Calculated properties

With r2SCAN molecular dynamics, we obtain for the W knock-on in WSe₂ (2H polytype (6 Se neighbours), 150-atom box at 0 K on the r2SCAN+rVV10 lattice, knock-on velocity parallel to [0.69 0.31 -1 -0.51], 31° from head-on at a bonded neighbour, clearing the Se atom 2.2 Å ahead by 1.3 Å, single 27.1 eV knock-on run) an elapsed time t at peak PE of 108.4 fs, a distance between the recoiling atom and its original site at the time of maximum PE of 3.12 Å, a Se–Se distance of closest approach in the simulation cell of 2.29 Å, a closest approach between any selenium atom and any tungsten atom in the cell of 1.92 Å and a W–W distance of closest approach in the simulation cell of 2.36 Å.

With harmonic transition-state theory on rev-vdW-DF2, we obtain for AlH(CH₃)₂* dissociation into Al(CH₃)₂* and H* on Al-terminated Al₃Ta(110) with 7.2 preadsorbed Br atoms per nm² (1.4 nm² surface supercell) (remark: this method missed its lab check on clean surfaces' barriers; the surface itself rearranges; the layer rearranges into a lower form than its reference; the layer has a lower arrangement that the search missed; the barrier may be too high, as the path starts above the reactants' lowest state; the saddle has no imaginary mode on a rigid slab; counts from the reactant's rearranged layer; the top may be too high, as its layer is in a higher form than the reactant's; may include a further rebuilding of the surface) a log10(kf/s⁻¹) at 200 °C of 1.0, a log10(kf/s⁻¹) at 300 °C of 2.9 and a log10(kf/s⁻¹) at 400 °C of 4.2.

Calculations on a Ti(Hf)-B(Si) pair in zircon-type HfSiO₄ (charge 0, spin 1/2, about Cs symmetry, nucleus: Ti with 8 O at 1.98 to 2.28 Å, part of the defect, 2.03 Å from the atom with the most spin) with DD-PBE0 on HSE06 geometries (remark: transition-metal guests' couplings missed their lab check; a lower, rearranged state exists; the orbital term is left out, and may be large) yield an A_dip(⁴⁷Ti) (A∥ = A_iso + 2A_dip) of 0.21 MHz.

With r²SCAN, we obtain for a V(O)-Sr(La) pair in hexagonal La₂O₃ (P3̄m1) (charge +1, on the O site with 4 La at 2.37 to 2.45 Å, atom: Sr with 6 O at 2.44 to 2.68 Å, part of the defect) a Sr Bader charge q (ground state) of 1.56 e.

Calculations on a shorted capacitor of tetragonal (P4mm) PbTiO3 (001) between RuO2-ended SrRuO3(001) electrodes (17 cation planes thick, ending in PbO, cubic perovskite SrRuO3 strained to fit the film, abrupt single-domain model, with Ca in place of all the outermost cations at its top interface, at the bottom electrode) with TASK on r2SCAN+rVV10 geometries (remark: the same calculation in r2SCAN+rVV10 missed its lab check; sensitive to spin; a band edge is near the Fermi level in r2SCAN+rVV10, so carriers may spill into the film; includes any change in the interface's bonding) yield a Φn(P away from electrode) − Φn(P toward electrode) of 1.33 eV.

Calculations on a Zn atom (with a share of the trapped electrons; neighbours O at 1.93, 2.04 and 2.14 Å; nearest metal In at 2.77 Å; 3.76 Å from the defect) at interstitial H (charge -1; as a hydroxyl; nearest metals Zn at 2.5 Å, Zn at 2.7 Å, In at 2.8 Å, In at 2.8 Å and In at 3.0 Å) in indium zinc oxide (amorphous, 1 In per 1 Zn) with HSE06 ΔSCF on r2SCAN geometries (remark: not checked against measurements; a learned potential made the glass; it may ionize in a larger cell; metals trap two of the electrons, and in HSE06 such forms are almost never as stable as charge +1; without the cell's charged background, about 0.2 eV higher per unit of positive charge) yield a Zn 2p core-level binding energy shift relative to the Zn average in the defect-free film of 0.39 eV.

Calculations on a Niᵢ-In(Si) pair in Si-I (charge 0, spin 1/2, about Cs symmetry, nucleus: Si with 4 Si at 2.33 to 2.45 Å and 1 Ni at 2.37 Å, 2.37 Å from the atom with the most spin, mean of 2 alike) with DD-PBE0 on HSE06 geometries yield an integrated spin magnetization in the atom's Voronoi volume of 0.007 electrons.

With r2SCAN ΔSCF on r2SCAN+rVV10 geometries, we obtain for a surface Hf atom (bonded to 4 F and 4 O; 2.3 Å below the adsorbate-free surface's top heavy atom) beside intact adsorbed H2O2 on fluorinated (1̄11) facet of m-HfO₂ (θ_F = 18.3 nm⁻²) (coverage 0.76 × 10¹⁴ cm⁻²) (remark: its lab check passed, but had no case like this; the surface is metastable, as it has a lower form; its calibration, in a metal, may not carry over; a bond of the surface opens; less sure for a transition metal in a compound) a Hf 4f7/2 core-level binding energy (CLBE, from the surface's pre-adsorption vacuum level, aligned to one measured peak) of 24.91 eV.